DFT results

h⁺ in MgO at 0% and −1% strain | PBEsol with a tuned U | self-trapping energy 0.281 eV | migration energy Em 0.365 eV